Calculated properties

compound, symmetry, theory, remark, result
Cs2SrPbBi2, P-4m2, SevenNet-l3i5 (machine-learned potential), doubtful: it relaxed to a cell whose proportions differ from the given one's by over 8%, elastic stiffness constant C11 15.40 GPa; elastic stiffness constant C12 7.71 GPa; elastic stiffness constant C13 8.28 GPa; elastic stiffness constant C33 21.12 GPa; elastic stiffness constant C44 0.19 GPa
TiRh2In, P4/mmm, PBEsol, doubtful: the cell is unstable against strain in DFT, elastic stiffness constant C11 202.5 GPa; elastic stiffness constant C12 222.3 GPa; elastic stiffness constant C13 160.1 GPa; elastic stiffness constant C33 237.7 GPa; elastic stiffness constant C44 74.08 GPa
MoZn3, P4/mmm, SevenNet-0 (machine-learned potential), -, elastic stiffness constant C11 108.1 GPa; elastic stiffness constant C12 152.6 GPa; elastic stiffness constant C13 87.31 GPa; elastic stiffness constant C33 143.5 GPa; elastic stiffness constant C44 5.37 GPa
MgCuZn2, I4/mmm, PET-MAD-S 1.6 (machine-learned potential), -, elastic stiffness constant C11 87.18 GPa; elastic stiffness constant C12 97.56 GPa; elastic stiffness constant C13 73.55 GPa; elastic stiffness constant C33 98.00 GPa; elastic stiffness constant C44 35.41 GPa
SrMgIn2, Fm-3m, SOGGA11, -, elastic stiffness constant C11 43.17 GPa; elastic stiffness constant C12 20.98 GPa; elastic stiffness constant C44 -3.58 GPa
AuSbF6, R-3, PBEsol, -, elastic stiffness constant C11 4.37 GPa; elastic stiffness constant C12 5.49 GPa; elastic stiffness constant C13 6.39 GPa; elastic stiffness constant C33 12.62 GPa; elastic stiffness constant C44 -2.40 GPa
Rh2PtAl3, P4/mmm, PBEsol, doubtful: the cell is unstable against strain in DFT, elastic stiffness constant C11 192.2 GPa; elastic stiffness constant C12 275.6 GPa; elastic stiffness constant C13 152.6 GPa; elastic stiffness constant C33 334.7 GPa; elastic stiffness constant C44 106.6 GPa
RbKPb2Sb2, P4mm, MACE-MPA-0 (machine-learned potential), -, elastic stiffness constant C11 18.06 GPa; elastic stiffness constant C12 17.87 GPa; elastic stiffness constant C13 13.47 GPa; elastic stiffness constant C33 22.24 GPa; elastic stiffness constant C44 4.67 GPa
ZnTlAs3O6, R3, MACE-MPA-0 (machine-learned potential), -, elastic stiffness constant C11 21.48 GPa; elastic stiffness constant C12 13.75 GPa; elastic stiffness constant C13 13.37 GPa; elastic stiffness constant C33 68.28 GPa; elastic stiffness constant C44 0.64 GPa
Mn2PtGe, P4/mmm, SevenNet-0 (machine-learned potential), -, elastic stiffness constant C11 154.7 GPa; elastic stiffness constant C12 71.25 GPa; elastic stiffness constant C13 131.0 GPa; elastic stiffness constant C33 201.5 GPa; elastic stiffness constant C44 41.85 GPa
Mg2HgO3, P-6m2, PBEsol, -, elastic stiffness constant C11 140.8 GPa; elastic stiffness constant C12 141.4 GPa; elastic stiffness constant C13 88.14 GPa; elastic stiffness constant C33 142.9 GPa; elastic stiffness constant C44 40.82 GPa
HInSe2, R3m, MACE-MPA-0 (machine-learned potential), -, elastic stiffness constant C11 48.92 GPa; elastic stiffness constant C12 35.73 GPa; elastic stiffness constant C13 6.10 GPa; elastic stiffness constant C33 43.63 GPa; elastic stiffness constant C44 -1.45 GPa
Ca2AgGaTe4, I-42m, PBEsol, doubtful: the cell is unstable against strain in DFT, elastic stiffness constant C11 35.63 GPa; elastic stiffness constant C12 32.49 GPa; elastic stiffness constant C13 31.80 GPa; elastic stiffness constant C33 52.39 GPa; elastic stiffness constant C44 -5.92 GPa
CaBeSi, F-43m, PET-MAD-S 1.6+D3(BJ) (machine-learned potential), doubtful: the cell is unstable against strain in DFT, elastic stiffness constant C11 123.1 GPa; elastic stiffness constant C12 22.83 GPa; elastic stiffness constant C44 -6.95 GPa
MgZnSe2, R-3m, SevenNet-l3i5 (machine-learned potential), -, elastic stiffness constant C11 99.92 GPa; elastic stiffness constant C12 65.01 GPa; elastic stiffness constant C13 43.35 GPa; elastic stiffness constant C33 115.5 GPa; elastic stiffness constant C44 9.48 GPa
HfScTa4, F-43m, PET-OMat-S (machine-learned potential), -, elastic stiffness constant C11 90.12 GPa; elastic stiffness constant C12 135.0 GPa; elastic stiffness constant C44 15.04 GPa
XeBr2, I4/mmm, SevenNet-0+D3(BJ) (machine-learned potential), doubtful: it relaxed to a cell whose proportions differ from the given one's by over 8%, elastic stiffness constant C11 17.66 GPa; elastic stiffness constant C12 19.49 GPa; elastic stiffness constant C13 5.92 GPa; elastic stiffness constant C33 51.58 GPa; elastic stiffness constant C44 -0.73 GPa
CuAuTe2, P3m1, SevenNet-l3i5 (machine-learned potential), -, elastic stiffness constant C11 46.85 GPa; elastic stiffness constant C12 52.75 GPa; elastic stiffness constant C13 54.02 GPa; elastic stiffness constant C33 74.02 GPa; elastic stiffness constant C44 3.22 GPa
CdIr2Ge2, I4/mmm, MACE-MPA-0 (machine-learned potential), -, elastic stiffness constant C11 130.1 GPa; elastic stiffness constant C12 121.4 GPa; elastic stiffness constant C13 85.48 GPa; elastic stiffness constant C33 149.9 GPa; elastic stiffness constant C44 -1.18 GPa
MgPb3O4, P-43m, PBEsol+D3, doubtful: the cell is unstable against strain in DFT, elastic stiffness constant C11 89.04 GPa; elastic stiffness constant C12 75.99 GPa; elastic stiffness constant C44 -39.84 GPa
AgScGa, P63/mmc, PET-OMat-S (machine-learned potential), -, elastic stiffness constant C11 83.17 GPa; elastic stiffness constant C12 106.2 GPa; elastic stiffness constant C13 29.22 GPa; elastic stiffness constant C33 177.3 GPa; elastic stiffness constant C44 13.53 GPa
Co2RhAl, P4/mmm, PET-OMat-S (machine-learned potential), doubtful: the cell is unstable against strain in DFT, elastic stiffness constant C11 168.2 GPa; elastic stiffness constant C12 219.6 GPa; elastic stiffness constant C13 120.5 GPa; elastic stiffness constant C33 208.5 GPa; elastic stiffness constant C44 83.26 GPa
CaZn2Sn, Fm-3m, PET-MAD-S 1.6 (machine-learned potential), -, elastic stiffness constant C11 58.12 GPa; elastic stiffness constant C12 43.88 GPa; elastic stiffness constant C13 39.91 GPa; elastic stiffness constant C33 63.42 GPa; elastic stiffness constant C44 3.71 GPa
HfSiCSn, P3m1, MACE-MPA-0 (machine-learned potential), doubtful: the cell is unstable against strain in DFT, elastic stiffness constant C11 112.5 GPa; elastic stiffness constant C12 70.65 GPa; elastic stiffness constant C13 55.79 GPa; elastic stiffness constant C33 238.0 GPa; elastic stiffness constant C44 -61.01 GPa
MgTiIrRh, F-43m, SevenNet-l3i5 (machine-learned potential), -, elastic stiffness constant C11 203.7 GPa; elastic stiffness constant C12 166.7 GPa; elastic stiffness constant C44 -111.4 GPa
Ca2ScNbO6, R-3, PBEsol, doubtful: the cell is unstable against strain in DFT, elastic stiffness constant C11 305.8 GPa; elastic stiffness constant C12 128.9 GPa; elastic stiffness constant C13 86.57 GPa; elastic stiffness constant C33 230.0 GPa; elastic stiffness constant C44 -14.80 GPa
Mg2GeSn, I4/mmm, PET-MAD-S 1.6 (machine-learned potential), -, elastic stiffness constant C11 58.32 GPa; elastic stiffness constant C12 61.24 GPa; elastic stiffness constant C13 26.71 GPa; elastic stiffness constant C33 101.9 GPa; elastic stiffness constant C44 9.97 GPa
CuZnSn2O6, R3, SevenNet-l3i5 (machine-learned potential), doubtful: the cell is unstable against strain in DFT, elastic stiffness constant C11 235.9 GPa; elastic stiffness constant C12 156.9 GPa; elastic stiffness constant C13 92.41 GPa; elastic stiffness constant C33 186.8 GPa; elastic stiffness constant C44 -18.29 GPa
PdAuIn2, P4/mmm, SevenNet-l3i5 (machine-learned potential), doubtful: it relaxed to a cell whose proportions differ from the given one's by over 8%, elastic stiffness constant C11 95.29 GPa; elastic stiffness constant C12 96.69 GPa; elastic stiffness constant C13 90.62 GPa; elastic stiffness constant C33 103.4 GPa; elastic stiffness constant C44 -5.07 GPa
MgAuCuSn, F-43m, HSE03, doubtful: the cell is unstable against strain in DFT, elastic stiffness constant C11 67.99 GPa; elastic stiffness constant C12 87.25 GPa; elastic stiffness constant C44 12.59 GPa
ZrTiTa2Si2, P4mm, PBEsol, doubtful: the cell is unstable against strain in DFT, elastic stiffness constant C11 196.5 GPa; elastic stiffness constant C12 214.7 GPa; elastic stiffness constant C13 82.83 GPa; elastic stiffness constant C33 351.7 GPa; elastic stiffness constant C44 79.79 GPa
Au2InSn2Sb, P-4m2, PET-OMAD-S (machine-learned potential), -, elastic stiffness constant C11 70.79 GPa; elastic stiffness constant C12 67.83 GPa; elastic stiffness constant C13 56.99 GPa; elastic stiffness constant C33 77.26 GPa; elastic stiffness constant C44 -0.36 GPa